With r2SCAN on HSE06 geometries, we obtain for the magnesium–phosphorus complex (Mg_In–P_In) in zinc blende InP (charge 0, spin 1/2, about C1 symmetry, nucleus: In with 4 P at 2.54 to 2.61 Å, 6.46 Å from the atom with the most spin) (remark: the isotropic part lacks core polarization; in a test radical the isotropic part was over 25% off the all-electron value) an isotropic hyperfine coupling constant a_iso for ¹¹⁵In of 142 MHz and an anisotropic ¹¹⁵In hyperfine interaction constant b (A∥ = a + 2b) of 6.68 MHz.
With DD-PBE0 on HSE06 geometries, we obtain for the aluminum–nitrogen complex (Al_In–N_O) in bixbyite In₂O₃ (charge +2, spin 1/2, on the In site with 6 O at a mean 2.19 Å, about C1 symmetry, nucleus: In with 5 O at 2.16 to 2.19 Å and 1 N at 2.53 Å, 2.53 Å from the atom with the most spin) (remark: the isotropic part lacks core polarization) an isotropic hyperfine coupling constant a_iso for ¹¹⁵In of -73.3 MHz and an anisotropic ¹¹⁵In hyperfine interaction constant b (A∥ = a + 2b) of -1.90 MHz.
With HSE06, we obtain for the magnesium–tungsten complex (Mg_Zn–W_In) in InGaZnO₄ (space group P2/m) (Ga and Zn ordered in rows, charge +2, spin 1/2, on the In site with 6 O at a mean 2.19 Å, about C1 symmetry, nucleus: In with 6 O at 2.13 to 2.31 Å, 3.33 Å from the atom with the most spin) (remark: sensitive to the k-mesh; the isotropic part lacks core polarization) an isotropic hyperfine coupling constant a_iso for ¹¹⁵In of 39.4 MHz and an anisotropic ¹¹⁵In hyperfine interaction constant b (A∥ = a + 2b) of 0.63 MHz.